Calculated properties

Q: What does PBEsol on rescaled r2SCAN geometries give for the Al-S complex formed by replacing two Mo atoms with one Al and one S in Mo in Im-3m, No. 229 (108-site cell, d = 5.11 Å (sites 5.23 Å apart), no host neighbours in common) (remark: the same calculation in r2SCAN missed its lab check on indium's pairs in Cu and Ag; may not be converged with the k-mesh)?
A: The binding energy (positive for attraction) is 0.032 eV.